Calculated properties

[r²SCAN] La2Ni in C2/m (remark: doubtful: it relaxed to a cell whose proportions differ from the given one's by over 8%): mean density of states in a window of roughly ±0.2 eV centred on E_F = 1.055 states/eV per atom, G_Hill = 12.13 GPa, VRH-averaged elastic modulus E = 32.06 GPa, Poisson's ratio ν_H in the Hill approximation = 0.322, longitudinal wave speed c_L in a polycrystal = 2.638 km/s, transverse sound velocity v_t of the polycrystalline aggregate = 1.352 km/s
[HISS+SOC] ordered In0.8Ga0.2P0.8Sb0.2 in Imm2: calculated bandgap = 1.01 eV
[PBEsol] Y6SiTe3Se2 in C2/m: mean density of states in a window of roughly ±0.4 eV centred on E_F = 0.396 states/eV per atom
[r²SCAN] KLiMnCl6 in P312: max. atomic spin moment m_s = 2.995 μB
[PBEsol] RbLiO(010) surface in Pnma, 8.7 Å thick film: avg. NN distance r_NN = 2.105 Å, film thickness t from the outermost nuclear positions = 7.995 Å, closest atom–atom distance = 1.749 Å
[PET-OMAD-S (machine-learned potential)] ZrRhAu(100) surface in I4mm, 8.5 Å thick film: surface energy per unit area = 2.02 J m-2
[HSE06] NaCNS(010) surface in Pnma, 10.0 Å thick film: surface energy per unit area = 0.14 J m-2
[SevenNet-l3i5 (machine-learned potential)] Pd6Ni2AgSn3 in C2/m: G_Hill = 42.29 GPa, VRH-averaged elastic modulus E = 115.5 GPa, highest phonon frequency at q = 0 for the cell used in the calculation = 201.3 cm^-1, alloy formation enthalpy from the P4/mmm parent compounds Pd2NiSn and Pd2AgSn = 9.059 meV per atom, Poisson's ratio ν_H in the Hill approximation = 0.365, longitudinal wave speed c_L in a polycrystal = 4.367 km/s
[r²SCAN] Zr2Ni4ZnAl in P-3m1, (10-10) surface, 3.5 Å film: mean density of states in a window of roughly ±0.2 eV centred on E_F = 0.842 states/eV per atom
[r²SCAN] MgZrSi2O7 in C2, Cu_i×, 33-atom supercell, referenced to the pure elements: E_f = 4.39 eV
[SevenNet-l3i5 (machine-learned potential)] Mg2Rh in Cmcm, neutral N interstitial, 36-atom cell, Mg-rich: E_f = -0.03 eV
[MACE-MPA-0+D3(BJ) (machine-learned potential)] ordered YSc0.5Ga0.5N2 in C2/m: G_Hill = 81.59 GPa, VRH-averaged elastic modulus E = 210.8 GPa, Poisson's ratio ν_H in the Hill approximation = 0.292, longitudinal wave speed c_L in a polycrystal = 6.901 km/s, transverse sound velocity v_t of the polycrystalline aggregate = 3.742 km/s, Debye temperature (elastic) = 536.9 K
[r²SCAN] ZrNbAlC in P-3m1, (10-10) surface, 8.3 Å film: vacuum work function = 3.92 eV
[PBEsol] Hf2FeCu(110) surface in Fm-3m, 8.9 Å thick film: net magnetization = 0.00 μB/atom
[BEEF-vdW] alpha-As2Te3 in C2/m, V substituting for Te (site 1 of 3), 8.33% V (remark: doubtful: the moment doesn't fit the electron count, so bands are partly filled on this k-mesh): net spin magnetic moment per cell = 2.459 μB, max. atomic spin moment m_s = 2.107 μB
[r²SCAN] LaGa3 in P6_3/mmc, V_Ga×, cell size N_atoms = 24: mean density of states in a window of roughly ±0.4 eV centred on E_F = 0.379 states/eV per atom
[r²SCAN] CaFeCoC2(100) surface in I-4m2, 6.8 Å thick film (remark: doubtful: the gap is so narrow that the bands may be crossed or inverted): calculated minimum vertical band gap = 0.177 eV
[HSE06+D3] TaAt4 in C2/m: a-axis lattice constant = 13.88 Å, b-axis lattice constant = 7.849 Å, length of lattice vector c = 9.714 Å, ∠(a, c) of the conventional cell = 130.7 deg
[PBEsol] Ca3Mg3In2Ga(10-10) surface in P-62m, 20.6 Å thick film: surface energy per unit area = 0.91 J m-2
[r²SCAN+SOC] NbPt2 in Immm, Pb_Pt, 1 in every 18 substituted (remark: doubtful: it includes the strain energy of another functional's geometry): substitution energy = 2.16 eV
[HSE06] K2Mg2AsBi in P4mm: calculated largest gap near E_F = 1.195 eV, calculated energy separation between the highest filled and lowest empty states = 1.195 eV
[PET-OMat-S (machine-learned potential)] IrAuSn4 in P4/mmm: average volume per atom = 23.9 Å³/atom
[r²SCAN+D3(BJ)] ZrOTe in P4/nmm, sheet, 2 layers: m_e* = 1.02 m_0
[LDA] CoNiB(010) surface in Fdd2, 6.9 Å thick film (remark: doubtful: it includes the strain energy of another functional's geometry): surface energy per unit area = 2.80 J m-2